{"formula": "thermal ALD of Ru on Ru(0001) from RuH2(PF3)4, then HCOOH", "case": "doses: 10 Pa for 2 s then 100 Pa for 10 s, with 5 s purges", "xc": "a mean-field microkinetic model on optB88-vdW//rev-vdW-DF2 (worse than guessing on published processes)", "remark": "this model missed its lab check; unlimited, CVD-like growth from an endless supply of gas", "net per-cycle Ru growth at 100 °C [atoms/nm²]": 0.73, "net per-cycle Ru growth at 400 °C [atoms/nm²]": 0.90}